DFT results

With PBEsol on r²SCAN+rVV10 geometries, we obtain for perovskite PbTiO3 ((001) film at -3% biaxial strain, space group P4mm, pseudocubic axes a ≤ b) (remark: not checked against measurements; functionals give different forms of the perovskite cell) a site-averaged aa component of the Pb Born effective charge tensor of 3.73 e, an average Born dynamical charge of Pb along b of 3.73 e, an avg. Pb Born effective charge (BEC, cc component) of 3.43 e, a site-averaged aa component of the Ti Born effective charge tensor of 6.02 e, an average Born dynamical charge of Ti along b of 6.02 e and an avg. Ti Born effective charge (BEC, cc component) of 5.09 e.